Task: estimate the LDA result for Sn3S4Se2 (C2/m).
Answer: atomic volume 23 Å^3/atom